{"formula": "Nb4FeGe3", "sg": "I4/mcm", "xc": "r2SCAN meta-GGA", "occupation n_4p per Ge atom": 2.9, "band center ε_4p − E_F of occupied Ge states [eV]": -3.88}
{"formula": "BaCePt₂As₂", "sg": "P3̄m1", "xc": "r2SCAN meta-GGA", "occupation n_5d per Pt atom": 9.1, "band center ε_5d − E_F of occupied Pt states [eV]": -3.17, "occupation n_4s per As atom": 1.6, "band center ε_4s − E_F of occupied As states [eV]": -11.11, "occupation n_4p per As atom": 3.9, "band center ε_4p − E_F of occupied As states [eV]": -3.08}
{"formula": "YbFe₄Cm₃O₁₂", "sg": "Pm", "xc": "r2SCAN+U", "occupation n_5d per Yb atom": 1.1, "centroid of the occupied Yb 5d PDOS (E_VBM = 0) [eV]": -3.37, "occupation n_4f per Yb atom": 13.1, "centroid of the occupied Yb 4f PDOS (E_VBM = 0) [eV]": -1.77, "occupation n_3d per Fe atom": 5.7, "centroid of the occupied Fe 3d PDOS (E_VBM = 0) [eV]": -5.62}
{"formula": "EuTiF₆", "sg": "Fm3̄m", "xc": "r2SCAN meta-GGA", "occupation n_5d per Eu atom": 0.6, "centroid of the occupied Eu 5d PDOS (E_VBM = 0) [eV]": -6.94, "occupation n_4f per Eu atom": 6.7, "centroid of the occupied Eu 4f PDOS (E_VBM = 0) [eV]": -0.07, "occupation n_3d per Ti atom": 1.8, "centroid of the occupied Ti 3d PDOS (E_VBM = 0) [eV]": -7.14}
{"formula": "Ba₇Bi₂AsO₂", "sg": "I4/mmm", "xc": "r2SCAN+rVV10", "occupation n_4s per As atom": 1.8, "band center ε_4s − E_F of occupied As states [eV]": -10.57, "occupation n_4p per As atom": 4.8, "band center ε_4p − E_F of occupied As states [eV]": -2.66, "occupation n_2p per O atom": 5.3, "band center ε_2p − E_F of occupied O states [eV]": -4.43}
{"formula": "Sc₄Rh₃Al₁₆", "sg": "P4/mmm", "xc": "r2SCAN meta-GGA", "occupation n_3d per Sc atom": 2.1, "band center ε_3d − E_F of occupied Sc states [eV]": -2.01, "occupation n_4d per Rh atom": 8.6, "band center ε_4d − E_F of occupied Rh states [eV]": -3.45, "occupation n_3p per Al atom": 2.2, "band center ε_3p − E_F of occupied Al states [eV]": -3.48}
{"formula": "LaHfIr₂Al", "sg": "I4̄m2", "xc": "r2SCAN meta-GGA", "occupation n_5d per Ir atom": 8.0, "band center ε_5d − E_F of occupied Ir states [eV]": -3.07, "occupation n_3p per Al atom": 2.1, "band center ε_3p − E_F of occupied Al states [eV]": -3.43}
{"formula": "Cr₃MnPt₁₂", "sg": "P4/mmm", "xc": "r2SCAN meta-GGA", "occupation n_3d per Cr atom": 4.9, "band center ε_3d − E_F of occupied Cr states [eV]": -2.08, "occupation n_3d per Mn atom": 5.5, "band center ε_3d − E_F of occupied Mn states [eV]": -2.94, "occupation n_5d per Pt atom": 9.0, "band center ε_5d − E_F of occupied Pt states [eV]": -3.63}
{"formula": "Hf2AsPS2", "sg": "Imm2", "xc": "r2SCAN meta-GGA", "occupation n_5d per Hf atom": 2.9, "occupation n_4s per As atom": 1.6, "band center ε_4s − E_F of occupied As states [eV]": -10.95, "occupation n_4p per As atom": 3.5, "band center ε_4p − E_F of occupied As states [eV]": -3.15, "occupation n_3p per P atom": 3.7}
{"formula": "RbTlAu₂Se₂", "sg": "Amm2", "xc": "r2SCAN+rVV10", "occupation n_4p per Rb atom": 6.0, "centroid of the occupied Rb 4p PDOS (E_VBM = 0) [eV]": -10.90, "occupation n_6s per Tl atom": 1.9, "centroid of the occupied Tl 6s PDOS (E_VBM = 0) [eV]": -4.91, "occupation n_6p per Tl atom": 1.1, "occupation n_5d per Au atom": 9.6}
{"formula": "Rb₂Li₂ThS₄", "sg": "C2/m", "xc": "r2SCAN+rVV10", "occupation n_4p per Rb atom": 6.0, "centroid of the occupied Rb 4p PDOS (E_VBM = 0) [eV]": -10.00, "occupation n_6d per Th atom": 2.3, "occupation n_5f per Th atom": 0.7, "centroid of the occupied Th 5f PDOS (E_VBM = 0) [eV]": -0.75, "occupation n_3p per S atom": 5.0}
{"formula": "MnInAlS₄", "sg": "Imma", "xc": "r2SCAN meta-GGA", "occupation n_3d per Mn atom": 5.3, "centroid of the occupied Mn 3d PDOS (E_VBM = 0) [eV]": -2.87, "occupation n_5s per In atom": 0.9, "centroid of the occupied In 5s PDOS (E_VBM = 0) [eV]": -7.12, "occupation n_5p per In atom": 1.6, "occupation n_3p per Al atom": 1.5}
{"formula": "K₄ScPu₃S₈", "sg": "R3̄m", "xc": "r2SCAN+rVV10", "occupation n_3p per S atom": 4.8, "centroid of the occupied S 3p PDOS (E_VBM = 0) [eV]": -3.03}
{"formula": "LaRu₂AsN", "sg": "Cmcm", "xc": "r2SCAN meta-GGA", "occupation n_4s per As atom": 1.4, "band center ε_4s − E_F of occupied As states [eV]": -12.44, "occupation n_4p per As atom": 3.4, "band center ε_4p − E_F of occupied As states [eV]": -4.93, "occupation n_2p per N atom": 3.8, "band center ε_2p − E_F of occupied N states [eV]": -5.61}
{"formula": "Co₂Ta₉S₆", "sg": "P6̄2m", "xc": "r2SCAN meta-GGA", "occupation n_3d per Co atom": 7.7, "band center ε_3d − E_F of occupied Co states [eV]": -2.67, "occupation n_5d per Ta atom": 4.0, "band center ε_5d − E_F of occupied Ta states [eV]": -3.03, "occupation n_3p per S atom": 4.4, "band center ε_3p − E_F of occupied S states [eV]": -5.14}
{"formula": "Cs2B12Br12", "sg": "R-3", "xc": "r2SCAN+rVV10", "occupation n_5p per Cs atom": 6.0, "centroid of the occupied Cs 5p PDOS (E_VBM = 0) [eV]": -6.83, "occupation n_2p per B atom": 2.3, "occupation n_4p per Br atom": 5.2, "centroid of the occupied Br 4p PDOS (E_VBM = 0) [eV]": -1.76}
{"formula": "V₉GaGeSi", "sg": "Pmm2", "xc": "r2SCAN meta-GGA", "occupation n_3d per V atom": 4.0, "band center ε_3d − E_F of occupied V states [eV]": -1.51, "occupation n_4s per Ga atom": 1.2, "band center ε_4s − E_F of occupied Ga states [eV]": -7.35, "occupation n_4p per Ga atom": 2.7, "band center ε_4p − E_F of occupied Ga states [eV]": -2.81}
{"formula": "Pt₂AuGa₄", "sg": "C2/m", "xc": "r2SCAN meta-GGA", "occupation n_4p per Ga atom": 2.0, "band center ε_4p − E_F of occupied Ga states [eV]": -4.00}
{"formula": "KLi₂PSe₄", "sg": "I4̄2m", "xc": "r2SCAN+rVV10", "occupation n_3p per K atom": 6.0, "centroid of the occupied K 3p PDOS (E_VBM = 0) [eV]": -12.90, "occupation n_3p per P atom": 2.9, "occupation n_4p per Se atom": 4.8, "centroid of the occupied Se 4p PDOS (E_VBM = 0) [eV]": -1.89}
{"formula": "In₂SnSe₅", "sg": "P1", "xc": "r2SCAN+rVV10", "occupation n_5s per In atom": 1.0, "centroid of the occupied In 5s PDOS (E_VBM = 0) [eV]": -5.83, "occupation n_5p per In atom": 1.6, "occupation n_5s per Sn atom": 1.3, "centroid of the occupied Sn 5s PDOS (E_VBM = 0) [eV]": -7.79, "occupation n_5p per Sn atom": 2.0}
{"formula": "C₈H₁₄F₂O₅", "sg": "P1̄", "xc": "r2SCAN+rVV10", "occupation n_2p per C atom": 2.6, "centroid of the occupied C 2p PDOS (E_VBM = 0) [eV]": -5.15, "occupation n_1s per H atom": 0.7, "centroid of the occupied H 1s PDOS (E_VBM = 0) [eV]": -5.01, "occupation n_2p per O atom": 4.7, "centroid of the occupied O 2p PDOS (E_VBM = 0) [eV]": -3.48}
{"formula": "VCrGa", "sg": "C2/m", "xc": "r2SCAN meta-GGA", "occupation n_3d per V atom": 3.9, "band center ε_3d − E_F of occupied V states [eV]": -1.42, "occupation n_3d per Cr atom": 5.2, "band center ε_3d − E_F of occupied Cr states [eV]": -1.74, "occupation n_4s per Ga atom": 1.1, "band center ε_4s − E_F of occupied Ga states [eV]": -7.35}
{"formula": "Zr₃PdPt₂ZnIn₂", "sg": "Amm2", "xc": "r2SCAN meta-GGA", "occupation n_4d per Zr atom": 3.0, "band center ε_4d − E_F of occupied Zr states [eV]": -2.51, "occupation n_4d per Pd atom": 9.3, "band center ε_4d − E_F of occupied Pd states [eV]": -3.62, "occupation n_5d per Pt atom": 8.9, "band center ε_5d − E_F of occupied Pt states [eV]": -4.01}
{"formula": "RhZnGa", "sg": "C2/m", "xc": "r2SCAN meta-GGA", "occupation n_4p per Ga atom": 2.3, "band center ε_4p − E_F of occupied Ga states [eV]": -4.36}